When K2HfTeO6 (space group Fm-3m) (-2.4% uniaxial strain along [001]) is calculated with r2SCAN+D3(BJ), the calculated E<sub>g</sub>^dir is 3.499 eV.
When YSc<sub>5</sub>WO<sub>12</sub> (yttrium scandium tungsten oxide) (space group #1) (+2% biaxial strain in the (001) plane) is calculated with r2SCAN meta-GGA, the unit-cell edge length a is 6.181 Å, the lattice parameter b is 6.277 Å, the length of lattice vector c is 6.112 Å, the calculated density is 5.041 g/cm³, the mean nearest-neighbor separation is 2.018 Å and the shortest O–X distance (X in the first shell) is 1.906 Å.